Simulation summary

GGA-PBEsol predicts that the (010) surface of Bi2Sb2SeTe5 (Cm) (4.3 Å film) has a mean distance to the nearest neighbour of 2.766 Å, a distance between the film's outermost nuclei of 4.964 Å and a shortest distance between two atoms of 2.635 Å.
GGA-PBEsol predicts that In₂GeMoS₈ (#119) has a calculated band gap of 0.00 eV.